Relaxed structures from a DFT study of Ni on Ga's site at the Ga core of the perfect 60° dislocation in GaP (F-43m)

They can include metastable forms and reference structures, such as a clean host or a free molecule. Learned potentials proposed many of the starting structures, and made any amorphous part.

The defect in the dipole's cell (Ga287NiP288, net moment 3 μB), relaxed in r2SCAN:
576
Lattice="18.2202 -18.9769 -0.8794 21.7806 18.9769 0.4988 0 0 15.4207" pbc="T T T"
P 23.85 -0.415 -0.226
P 22.12 -3.566 0.001
Ga 17.621 -2.776 -0.02
Ga 24.334 -2.759 0.005
P 20.068 -6.725 0.14
Ga 22.283 -5.936 0.123
P 15.47 -3.608 0.066
P 19.853 -16.205 0.19
Ga 15.506 -15.414 0.246
Ga 22.139 -15.403 0.185
P 22.294 -13.026 0.21
Ga 24.568 -12.274 0.233
Ga 17.87 -12.245 0.242
P 17.911 -9.885 0.241
P 24.609 -9.879 0.206
Ga 20.129 -9.092 0.173
Ga 26.867 -9.074 0.248
P 26.876 -6.65 0.189
Ga 15.64 -5.955 0.199
P 29.163 -3.294 0.175
P 15.654 -13.056 0.302
Ga 29.129 -5.759 0.253
P 10.661 -0.658 0.265
Ga 13.539 -9.118 0.355
P 13.474 -6.791 0.359
Ga 11.185 -2.927 0.385
P 11.338 -9.894 0.48
Ga 31.62 -2.633 0.469
Ga 9.109 -6.13 0.588
P 38.892 -0.417 0.635
P 6.885 -6.782 0.694
P 9.096 -3.842 0.708
P 32.247 -0.311 0.705
Ga 34.561 0.428 0.666
Ga 4.981 -2.746 0.843
P 35.064 2.761 0.804
Ga 33.125 6.771 0.923
P 5.519 -0.427 1.036
Ga 7.869 0.3 1.046
Ga 1.173 0.426 1.009
Ga 30.908 3.814 0.964
P 30.899 6.11 1.021
P 8.488 2.632 1.107
P 28.75 3.007 1.117
Ga 28.671 9.882 1.124
Ga 10.91 3.318 1.231
P 10.879 5.775 1.212
Ga 26.499 6.809 1.197
P 13.13 9.084 1.233
P 26.464 9.133 1.216
P 24.338 5.951 1.307
Ga 13.124 6.658 1.282
P 19.874 9.08 1.331
Ga 15.386 9.876 1.304
Ga 22.09 9.886 1.307
P 22.146 12.248 1.336
P 15.449 12.27 1.309
Ga 24.363 13.067 1.297
P 15.622 2.726 1.409
Ga 17.836 3.543 1.438
Ga 24.463 3.601 1.365
P 17.694 5.914 1.359
Ga 19.911 6.713 1.356
Ga 17.721 13.036 1.352
P 17.916 15.405 1.412
P 24.533 15.424 1.376
Ga 20.203 16.216 1.42
P 13.863 -0.513 1.495
P 22.315 2.752 1.452
Ga 16.013 0.366 1.591
P 20.527 -0.422 1.677
P 27.161 -0.337 1.702
Ga 22.694 0.405 1.662
P 18.759 -3.574 1.932
Ga 20.945 -2.77 1.898
P 25.573 -3.512 1.976
Ga 14.348 -2.811 1.975
Ga 27.826 -2.655 2.031
Ga 29.072 0.873 1.962
Ga 18.788 -15.402 2.127
Ga 21.194 -12.241 2.144
P 21.241 -9.871 2.124
Ga 23.481 -9.09 2.129
P 16.748 -6.741 2.129
P 23.447 -6.707 2.068
Ga 18.938 -5.934 2.06
Ga 25.682 -5.897 2.093
P 16.542 -16.23 2.161
P 18.953 -13.039 2.165
Ga 14.602 -12.239 2.244
P 27.991 -9.916 2.196
Ga 16.815 -9.093 2.175
P 30.264 -6.615 2.211
P 14.619 -9.899 2.272
Ga 12.376 -6.031 2.304
P 12.257 -3.712 2.291
Ga 10.235 -9.157 2.431
Ga 32.553 -5.885 2.352
P 32.712 -3.496 2.404
P 10.205 -6.853 2.489
Ga 35.061 -2.751 2.466
Ga 5.845 -5.966 2.645
P 35.572 -0.415 2.582
Ga 37.861 0.405 2.572
P 5.931 -3.628 2.746
Ga 8.144 -2.97 2.676
Ga 31.362 0.694 2.675
Ga 34.103 3.646 2.751
P 34.178 5.973 2.83
P 2.205 -0.395 2.932
P 31.9 2.966 2.861
P 8.761 -0.703 2.999
Ga 4.497 0.418 2.96
P 5.008 2.759 2.993
Ga 7.362 3.477 3.029
P 7.462 5.875 3.048
Ga 29.807 6.839 2.972
P 29.779 9.147 3.029
Ga 27.651 3.764 3.066
P 27.611 6.075 3.108
Ga 9.748 6.627 3.118
Ga 12.003 9.924 3.139
P 12.171 2.611 3.196
P 14.302 5.886 3.232
Ga 23.23 6.739 3.239
P 16.517 9.08 3.24
P 23.187 9.094 3.227
Ga 25.381 9.913 3.16
P 25.414 12.254 3.209
Ga 12.619 0.239 3.313
P 25.573 2.806 3.298
Ga 14.407 3.494 3.297
P 21.039 5.923 3.288
Ga 16.54 6.696 3.274
Ga 18.758 9.868 3.259
P 18.823 12.24 3.276
Ga 21.064 13.044 3.273
P 21.259 15.407 3.338
Ga 23.508 16.242 3.318
P 19.001 2.749 3.389
Ga 21.187 3.562 3.365
P 17.194 -0.427 3.566
P 23.851 -0.413 3.629
Ga 19.367 0.395 3.566
Ga 25.981 0.481 3.584
Ga 17.619 -2.768 3.839
P 15.47 -3.606 3.922
P 22.121 -3.564 3.856
Ga 24.336 -2.757 3.86
P 19.854 -16.207 4.047
Ga 22.141 -15.407 4.046
P 20.068 -6.721 3.999
P 26.878 -6.649 4.045
Ga 22.285 -5.933 3.98
P 29.164 -3.294 4.031
Ga 15.507 -15.415 4.101
P 22.298 -13.034 4.073
Ga 24.571 -12.276 4.091
Ga 17.869 -12.248 4.1
P 17.909 -9.887 4.1
P 24.619 -9.879 4.069
Ga 20.123 -9.086 4.059
Ga 26.873 -9.074 4.108
Ga 15.639 -5.953 4.057
Ga 29.13 -5.759 4.109
P 10.661 -0.658 4.121
P 15.653 -13.057 4.158
Ga 13.532 -9.118 4.215
P 13.473 -6.791 4.216
Ga 11.186 -2.927 4.241
P 11.334 -9.895 4.338
Ga 31.62 -2.633 4.325
Ga 9.11 -6.131 4.444
P 6.886 -6.782 4.549
P 38.892 -0.418 4.491
Ga 34.561 0.427 4.521
P 9.097 -3.843 4.563
P 32.248 -0.311 4.56
Ga 4.981 -2.744 4.698
P 35.064 2.76 4.66
Ga 30.907 3.814 4.82
Ga 33.124 6.771 4.779
P 5.517 -0.423 4.892
Ga 7.867 0.301 4.901
Ga 1.173 0.425 4.866
P 30.898 6.109 4.877
P 8.486 2.633 4.963
P 28.75 3.007 4.973
Ga 28.674 9.882 4.98
Ga 10.909 3.318 5.085
P 10.878 5.775 5.066
Ga 13.123 6.658 5.137
Ga 26.5 6.809 5.053
P 13.128 9.084 5.088
P 26.466 9.133 5.072
Ga 24.463 3.601 5.22
P 17.694 5.915 5.214
P 24.339 5.951 5.163
Ga 19.911 6.713 5.211
P 19.874 9.08 5.186
Ga 15.384 9.876 5.159
Ga 22.09 9.887 5.162
P 22.146 12.248 5.191
P 15.449 12.27 5.164
Ga 17.721 13.036 5.207
Ga 24.363 13.068 5.152
P 24.533 15.425 5.231
P 15.622 2.727 5.265
P 22.315 2.753 5.307
Ga 17.836 3.543 5.293
P 17.916 15.405 5.268
Ga 20.203 16.215 5.275
P 13.863 -0.512 5.35
Ga 16.012 0.369 5.447
P 20.527 -0.422 5.532
Ga 22.694 0.406 5.517
P 27.161 -0.338 5.557
P 18.759 -3.573 5.789
P 25.573 -3.512 5.831
Ga 14.348 -2.81 5.831
Ga 20.945 -2.77 5.755
Ga 29.072 0.872 5.817
P 23.446 -6.707 5.924
Ga 18.938 -5.933 5.922
Ga 25.682 -5.897 5.949
Ga 27.826 -2.655 5.886
P 16.542 -16.23 6.016
Ga 18.789 -15.402 5.982
P 18.954 -13.039 6.021
Ga 21.194 -12.24 6.004
P 21.241 -9.87 5.998
Ga 16.816 -9.092 6.035
Ga 23.481 -9.09 5.989
P 16.748 -6.741 5.986
Ga 14.602 -12.239 6.1
P 14.62 -9.899 6.129
P 27.99 -9.916 6.056
P 30.263 -6.615 6.067
P 12.257 -3.711 6.147
Ga 12.376 -6.03 6.161
Ga 32.553 -5.885 6.207
Ga 10.237 -9.156 6.29
P 10.206 -6.853 6.346
P 32.712 -3.496 6.259
Ga 35.061 -2.751 6.321
P 35.572 -0.416 6.438
Ga 37.861 0.405 6.427
Ga 5.845 -5.966 6.5
Ga 8.144 -2.97 6.53
Ga 31.362 0.694 6.53
P 5.931 -3.627 6.6
Ga 34.103 3.646 6.607
P 31.9 2.966 6.717
P 34.178 5.973 6.686
P 2.205 -0.395 6.788
Ga 4.497 0.418 6.819
Ga 29.807 6.839 6.828
P 8.761 -0.703 6.853
P 5.008 2.759 6.854
Ga 7.362 3.477 6.886
Ga 27.651 3.764 6.922
P 7.462 5.875 6.906
P 29.78 9.147 6.886
P 27.611 6.074 6.964
Ga 9.747 6.627 6.975
Ga 12.003 9.924 6.997
Ga 25.381 9.913 7.015
P 12.171 2.611 7.05
P 14.302 5.887 7.086
P 21.038 5.923 7.143
Ga 16.54 6.697 7.129
Ga 23.229 6.739 7.094
P 16.517 9.08 7.094
P 23.186 9.093 7.082
Ga 18.758 9.869 7.113
P 18.823 12.24 7.132
P 25.414 12.254 7.064
Ga 21.064 13.044 7.129
Ga 12.619 0.24 7.168
P 19.001 2.749 7.244
P 25.572 2.805 7.153
Ga 14.407 3.495 7.152
Ga 21.187 3.561 7.22
P 21.259 15.407 7.193
Ga 23.508 16.242 7.174
P 17.194 -0.428 7.421
Ga 19.366 0.394 7.421
Ga 25.981 0.48 7.439
P 23.85 -0.414 7.484
P 22.12 -3.565 7.711
Ga 17.62 -2.771 7.696
Ga 24.334 -2.758 7.715
Ga 22.282 -5.935 7.838
P 15.47 -3.606 7.778
P 19.853 -16.205 7.904
Ga 22.139 -15.401 7.907
P 22.293 -13.024 7.937
Ga 24.568 -12.274 7.948
P 24.608 -9.879 7.932
Ga 20.129 -9.091 7.944
P 20.066 -6.724 7.859
P 26.876 -6.65 7.901
Ga 15.641 -5.953 7.915
P 29.163 -3.294 7.886
Ga 15.507 -15.415 7.957
P 15.654 -13.057 8.014
Ga 17.87 -12.246 7.958
P 17.911 -9.887 7.959
Ga 26.866 -9.074 7.968
Ga 29.129 -5.759 7.965
P 10.661 -0.657 7.975
Ga 13.543 -9.117 8.075
P 13.475 -6.791 8.073
Ga 11.185 -2.926 8.096
P 11.342 -9.894 8.197
Ga 31.62 -2.633 8.18
Ga 9.108 -6.13 8.299
P 38.892 -0.418 8.347
P 6.885 -6.782 8.403
P 9.096 -3.842 8.418
P 32.247 -0.311 8.415
Ga 34.561 0.427 8.376
P 35.064 2.761 8.515
Ga 4.982 -2.746 8.553
Ga 33.126 6.771 8.635
P 5.519 -0.427 8.747
Ga 1.173 0.426 8.722
Ga 30.908 3.814 8.675
P 30.9 6.11 8.733
Ga 7.869 0.3 8.755
P 8.488 2.632 8.818
P 28.75 3.006 8.828
Ga 28.671 9.882 8.834
Ga 10.91 3.318 8.941
P 10.879 5.775 8.922
Ga 26.499 6.808 8.908
P 13.13 9.084 8.943
P 26.464 9.132 8.927
P 24.338 5.95 9.018
Ga 13.124 6.658 8.992
P 19.874 9.08 9.041
Ga 15.386 9.877 9.014
Ga 22.09 9.886 9.017
P 22.146 12.248 9.046
P 15.449 12.27 9.02
Ga 24.363 13.067 9.008
P 15.622 2.727 9.12
Ga 17.836 3.543 9.148
Ga 24.462 3.599 9.076
P 17.694 5.915 9.069
Ga 19.911 6.713 9.066
Ga 17.721 13.036 9.062
P 17.916 15.405 9.123
P 24.533 15.424 9.086
Ga 20.203 16.216 9.131
P 13.863 -0.512 9.205
P 22.314 2.75 9.162
Ga 16.012 0.369 9.302
P 20.525 -0.424 9.387
P 27.161 -0.339 9.412
Ga 22.693 0.402 9.371
P 18.759 -3.58 9.646
Ga 20.943 -2.774 9.61
P 25.571 -3.515 9.686
Ga 14.348 -2.81 9.687
Ga 27.825 -2.657 9.742
Ga 29.071 0.872 9.674
Ga 18.788 -15.399 9.839
P 16.752 -6.742 9.843
P 23.443 -6.71 9.78
Ga 18.948 -5.947 9.793
Ga 25.679 -5.9 9.805
P 16.543 -16.228 9.872
P 18.955 -13.035 9.88
Ga 21.187 -12.214 9.87
P 27.993 -9.917 9.91
P 21.193 -9.838 9.929
Ga 16.843 -9.093 9.906
Ga 23.451 -9.094 9.853
P 30.264 -6.616 9.922
Ga 14.606 -12.236 9.957
P 14.635 -9.898 9.992
Ga 12.375 -6.03 10.016
P 12.257 -3.711 10.002
Ga 10.233 -9.157 10.143
Ga 32.553 -5.885 10.062
P 32.712 -3.496 10.114
P 10.204 -6.853 10.2
Ga 35.061 -2.751 10.176
P 35.573 -0.415 10.293
Ga 37.861 0.406 10.283
Ga 5.845 -5.966 10.355
Ga 8.143 -2.97 10.386
Ga 31.363 0.694 10.386
P 5.931 -3.629 10.456
Ga 34.105 3.647 10.462
P 34.181 5.974 10.542
P 2.206 -0.396 10.643
P 31.902 2.966 10.572
P 8.761 -0.704 10.708
Ga 4.499 0.415 10.672
P 5.011 2.755 10.707
Ga 7.364 3.477 10.74
Ga 29.806 6.838 10.683
P 29.777 9.146 10.74
Ga 27.649 3.761 10.777
P 7.464 5.874 10.76
P 27.61 6.072 10.818
Ga 9.748 6.626 10.829
P 12.171 2.611 10.906
P 14.302 5.887 10.942
Ga 23.229 6.738 10.949
P 16.518 9.08 10.95
P 23.186 9.093 10.937
Ga 12.004 9.924 10.851
Ga 25.38 9.913 10.87
P 25.413 12.253 10.919
Ga 12.619 0.24 11.023
P 25.57 2.8 11.009
Ga 14.407 3.495 11.008
P 21.038 5.922 10.998
Ga 16.54 6.696 10.984
Ga 18.758 9.868 10.969
P 18.823 12.24 10.987
Ga 21.065 13.044 10.984
P 21.26 15.407 11.048
Ga 23.508 16.241 11.029
P 19 2.748 11.1
Ga 21.187 3.56 11.075
P 17.194 -0.428 11.276
P 23.845 -0.423 11.34
Ga 19.366 0.393 11.276
Ga 25.977 0.473 11.294
Ga 17.621 -2.77 11.549
P 15.47 -3.606 11.632
P 22.111 -3.578 11.565
Ga 24.33 -2.77 11.571
P 20.065 -6.815 11.707
Ga 22.263 -5.959 11.691
P 29.164 -3.295 11.741
P 19.855 -16.206 11.757
Ga 15.512 -15.408 11.812
Ga 22.142 -15.406 11.756
P 22.298 -13.033 11.784
Ga 24.57 -12.275 11.801
Ga 17.881 -12.216 11.81
P 18.011 -9.851 11.81
P 24.615 -9.879 11.779
Ni 20.127 -9.077 11.772
Ga 26.869 -9.076 11.819
P 26.876 -6.651 11.755
Ga 15.64 -5.954 11.767
Ga 29.129 -5.759 11.82
P 10.66 -0.657 11.83
P 15.664 -13.047 11.869
Ga 13.535 -9.118 11.926
P 13.473 -6.79 11.927
P 11.336 -9.894 12.048
Ga 11.185 -2.927 11.951
Ga 31.62 -2.633 12.035
Ga 9.108 -6.13 12.154
P 38.892 -0.418 12.201
Ga 34.563 0.429 12.231
P 6.885 -6.783 12.259
P 9.096 -3.842 12.273
P 32.249 -0.31 12.27
Ga 4.982 -2.747 12.409
P 35.068 2.764 12.37
Ga 30.907 3.814 12.53
Ga 33.124 6.771 12.489
P 5.519 -0.427 12.602
Ga 7.869 0.3 12.611
Ga 1.173 0.425 12.576
P 30.898 6.11 12.587
P 8.489 2.632 12.673
P 28.749 3.006 12.683
Ga 28.67 9.881 12.689
Ga 10.91 3.318 12.796
P 10.879 5.775 12.777
Ga 13.124 6.658 12.847
Ga 26.499 6.807 12.763
P 13.13 9.084 12.798
P 26.464 9.132 12.782
Ga 24.462 3.599 12.931
P 17.694 5.914 12.924
P 24.338 5.949 12.873
Ga 19.911 6.712 12.921
P 19.874 9.079 12.896
Ga 15.386 9.876 12.869
Ga 22.09 9.886 12.872
P 22.146 12.248 12.902
P 15.449 12.27 12.875
Ga 17.721 13.036 12.917
Ga 24.362 13.067 12.863
P 24.533 15.424 12.941
P 15.622 2.727 12.975
P 22.314 2.75 13.017
Ga 17.836 3.543 13.004
P 17.916 15.405 12.978
Ga 20.203 16.216 12.986
P 13.863 -0.512 13.06
P 20.525 -0.425 13.243
Ga 16.012 0.368 13.157
Ga 22.693 0.402 13.227
P 27.161 -0.339 13.267
P 18.761 -3.584 13.492
P 25.57 -3.515 13.542
Ga 14.348 -2.81 13.541
Ga 20.944 -2.775 13.463
Ga 29.072 0.871 13.526
P 21.195 -9.844 13.616
P 23.443 -6.712 13.632
Ga 18.949 -5.954 13.61
Ga 27.825 -2.657 13.596
P 16.542 -16.228 13.726
Ga 18.787 -15.399 13.69
P 18.955 -13.035 13.728
Ga 21.188 -12.218 13.699
Ga 16.839 -9.096 13.722
Ga 23.451 -9.095 13.685
P 16.751 -6.743 13.693
Ga 25.678 -5.901 13.658
Ga 14.605 -12.236 13.808
P 14.632 -9.898 13.832
P 27.994 -9.917 13.764
P 30.264 -6.615 13.777
Ga 12.375 -6.03 13.87
Ga 32.554 -5.885 13.917
P 12.257 -3.711 13.857
Ga 10.233 -9.156 13.997
P 32.712 -3.496 13.969
Ga 35.061 -2.751 14.031
P 10.204 -6.852 14.055
P 35.573 -0.415 14.148
Ga 37.861 0.406 14.137
Ga 5.845 -5.966 14.211
Ga 8.143 -2.97 14.241
Ga 31.363 0.694 14.24
P 5.931 -3.629 14.311
Ga 34.104 3.646 14.316
P 31.901 2.966 14.427
P 34.18 5.974 14.395
P 2.206 -0.396 14.498
Ga 4.499 0.415 14.527
Ga 29.806 6.839 14.538
P 8.761 -0.704 14.564
P 5.011 2.755 14.561
Ga 7.364 3.477 14.595
Ga 27.651 3.764 14.632
P 7.464 5.874 14.615
P 29.777 9.147 14.595
P 27.61 6.074 14.674
Ga 9.748 6.626 14.684
Ga 12.005 9.924 14.706
Ga 25.38 9.913 14.725
P 12.171 2.611 14.761
P 14.302 5.886 14.797
Ga 16.541 6.696 14.839
Ga 23.229 6.738 14.804
P 16.518 9.08 14.805
P 23.186 9.093 14.792
Ga 18.758 9.868 14.824
P 18.823 12.24 14.842
P 25.414 12.253 14.774
Ga 21.065 13.044 14.839
Ga 12.618 0.24 14.878
P 25.572 2.805 14.864
Ga 14.407 3.494 14.863
Ga 21.187 3.56 14.931
P 21.038 5.922 14.853
P 21.26 15.407 14.903
Ga 23.508 16.241 14.884
P 19 2.748 14.955
P 17.195 -0.432 15.129
Ga 19.367 0.392 15.132
Ga 25.981 0.48 15.149
